DFT results

We ran r2SCAN+rVV10 on TaCl₅ adsorption on Ge(100)-2×1 with a single Cl on each atom of every dimer (molecularly adsorbed at 0.78 per nm²) and found that its adsorption-induced deformation energy of the surface is 0.23 eV, its E_def(adsorbate) is 0.22 eV, its interaction energy of the deformed adsorbate and surface is -0.86 eV, its dispersion component of the adsorption energy from the nonlocal correlation functional is -0.47 eV, its ΔZPE of adsorption is 0.02 eV and its highest harmonic wavenumber of the adsorbate is 416 cm^-1.
We ran r2SCAN+rVV10 on InMe3 adsorbed on hydroxylated monoclinic HfO2(-111), with 2.3 terminal OH and 2.3 bridging OH per nm² (coverage 0.76 per nm², intact) and found that its adsorption-induced deformation energy of the surface is 1.01 eV, its E_def(adsorbate) is 1.46 eV, its interaction energy of the deformed adsorbate and surface is -3.94 eV and its dispersion component of the adsorption energy from the nonlocal correlation functional is -0.54 eV.
We ran r2SCAN+rVV10 on PH₃ over fluorinated c-In₂O₃(111) (bixbyite, 3.4 F_br per nm²) (molecularly adsorbed at 0.56 per nm²) and found that its adsorption-induced deformation energy of the surface is 0.12 eV, its E_def(adsorbate) is 0.08 eV, its interaction energy of the deformed adsorbate and surface is -1.05 eV, its dispersion component of the adsorption energy from the nonlocal correlation functional is -0.19 eV, its ΔZPE of adsorption is 0.08 eV and its highest harmonic wavenumber of the adsorbate is 2492 cm^-1.
We ran r2SCAN+rVV10 on clean Si₀.₅Ge₀.₅(100)-p(2×2) with buckled dimers and adsorbed HBr (molecularly adsorbed at 0.82 per nm²) (remark: one random arrangement of the alloy; at best metastable, as a reacted form is lower in r2SCAN+rVV10) and found that its adsorption-induced deformation energy of the surface is 0.02 eV, its E_def(adsorbate) is 0.07 eV, its interaction energy of the deformed adsorbate and surface is -0.47 eV, its dispersion component of the adsorption energy from the nonlocal correlation functional is -0.14 eV, its ΔZPE of adsorption is 0.01 eV and its highest harmonic wavenumber of the adsorbate is 1713 cm^-1.
When EtOH adsorbed on fluorinated β-Ga2O3(010), with 2.9 terminal F and 8.7 bridging F per nm² (molecularly adsorbed at 0.73 per nm²) is calculated with r2SCAN+rVV10 (remark: the surface is metastable, as it has a lower form), the adsorption-induced deformation energy of the surface is 0.48 eV, the E_def(adsorbate) is 0.09 eV, the interaction energy of the deformed adsorbate and surface is -2.52 eV and the dispersion component of the adsorption energy from the nonlocal correlation functional is -0.26 eV.
When DMAC (AlMe2Cl) on bare ZrN(100) (molecularly adsorbed at 0.73 per nm²) is calculated with r2SCAN+rVV10, the adsorption-induced deformation energy of the surface is 0.24 eV, the E_def(adsorbate) is 0.94 eV, the interaction energy of the deformed adsorbate and surface is -4.10 eV and the dispersion component of the adsorption energy from the nonlocal correlation functional is -0.47 eV.
We ran r2SCAN+rVV10 on HF* on rutile SnO₂(110) fluorinated with 4.7 on-top and 4.7 bridging F per nm² (molecularly adsorbed at 0.78 per nm²) and found that its adsorption-induced deformation energy of the surface is 0.08 eV, its E_def(adsorbate) is 0.01 eV, its interaction energy of the deformed adsorbate and surface is -0.57 eV, its dispersion component of the adsorption energy from the nonlocal correlation functional is -0.10 eV, its ΔZPE of adsorption is 0.08 eV and its highest harmonic wavenumber of the adsorbate is 3736 cm^-1.
We ran r2SCAN+rVV10 on SiH₃(NiPr₂) on an amorphous SiO₂ surface with an Si-CH₃ density of 4.1 nm⁻² (molecularly adsorbed at 0.69 per nm²) (remark: one small patch, and a learned potential made the glass) and found that its adsorption-induced deformation energy of the surface is 0.01 eV, its E_def(adsorbate) is 0.01 eV, its interaction energy of the deformed adsorbate and surface is -0.58 eV and its dispersion component of the adsorption energy from the nonlocal correlation functional is -0.44 eV.
When benzene adsorbed on TiN(111), with a full layer of NH in the places of the next N (coverage 1.08 per nm², intact) is calculated with r2SCAN+rVV10 (remark: an idealized termination), the adsorption-induced deformation energy of the surface is 0.01 eV, the E_def(adsorbate) is 0.00 eV, the interaction energy of the deformed adsorbate and surface is -0.49 eV and the dispersion component of the adsorption energy from the nonlocal correlation functional is -0.34 eV.
We ran r2SCAN+rVV10 on SiBr₄ on clean α-Al₂O₃(0001) (molecularly adsorbed at 0.73 per nm²) (remark: at best metastable, as a reacted form is lower in r2SCAN+rVV10) and found that its adsorption-induced deformation energy of the surface is 0.08 eV, its E_def(adsorbate) is 0.04 eV, its interaction energy of the deformed adsorbate and surface is -0.93 eV, its dispersion component of the adsorption energy from the nonlocal correlation functional is -0.43 eV, its ΔZPE of adsorption is 0.01 eV and its highest harmonic wavenumber of the adsorbate is 476 cm^-1.
When ZnMe2 adsorbed on bare cubic TaN(100), distorted (molecularly adsorbed at 0.65 per nm²) is calculated with r2SCAN+rVV10 (remark: the thin slab distorts; the surface is metastable, as it has a lower form), the adsorption-induced deformation energy of the surface is 0.32 eV, the E_def(adsorbate) is 0.66 eV, the interaction energy of the deformed adsorbate and surface is -2.24 eV and the dispersion component of the adsorption energy from the nonlocal correlation functional is -0.49 eV.
When adsorption system of CO₂ on hydroxylated ZrO₂(-111) (monoclinic phase), 4.5 bridging OH nm^-2 (molecularly adsorbed at 0.75 per nm²) is calculated with r2SCAN+rVV10 (remark: a bond of the surface opens), the adsorption-induced deformation energy of the surface is 1.25 eV, the E_def(adsorbate) is 2.29 eV, the interaction energy of the deformed adsorbate and surface is -4.70 eV, the dispersion component of the adsorption energy from the nonlocal correlation functional is -0.23 eV, the ΔZPE of adsorption is 0.07 eV and the highest harmonic wavenumber of the adsorbate is 1670 cm^-1.